| Crystal | Space group | Case | experiment | Functional | Formation energy [eV per atom] |
|---|---|---|---|---|---|
| O5 Pd1 Sr4 | No. 87 | spin polarisation off | - | r2SCAN+rVV10 | -2.4 |
| Mg3Pt17Ga4 | Pmmm | - | - | DFT-r2SCAN | -0.6 |
| Cs1 Hf2 N5 Zr2 | No. 166 | spin polarisation off | - | r2SCAN+rVV10 | -1.7 |
| Sr3InNb8O16 | P21/m | - | - | DFT-r2SCAN | -2.7 |
| C1 Mg2 V2 | No. 164 | - | - | DFT (LDA) | -0.2 |
| RbCoSe2 | C2/c | - | - | r2SCAN+rVV10 | -0.7 |
| PdS2 | P-1 | - | PdS2 (Pbca): formation enthalpy -81.2 kJ/mol (298 K) | r2SCAN+rVV10 | -0.3 |
| Ba1 Cu2 O4 | No. 69 | - | - | r2SCAN+U | -1.4 |
| Cd1 Ni1 O8 Pt3 | No. 166 | - | - | r2SCAN+U | -0.9 |
| double perovskite Ba$_{2}$MgMoO$_{6}$ | - | - | - | DFT-r2SCAN | -2.9 |
| Hf5 Pd3 | No. 193 | - | - | DFT-r2SCAN | -0.4 |
| Cu3 In2 Pd1 | No. 164 | - | - | DFT-r2SCAN | -0.1 |
| Al2 N8 Sn3 Zn3 | No. 7 | - | - | r2SCAN+rVV10 | -0.5 |
| Cr2 Ga1 O6 Rh1 | No. 33 | - | - | DFT-HSE06 | -1.9 |
| Li4Ca3AlPN6 | P2/m | - | - | DFT-r2SCAN | -1.0 |
| Hf3GaC2 | P-3m1 | - | - | DFT-r2SCAN | -0.9 |